DFT results

Task: estimate the rev-vdW-DF2 result for monoclinic Cd$_2$Si$_2$As$_3$I$_3$ [Cm] (keeping the Cd$_2$Si$_2$As$_3$Br$_3$ lattice).
Answer: average DOS within approximately ±0.2 eV of the Fermi level 0.303 states/eV per atom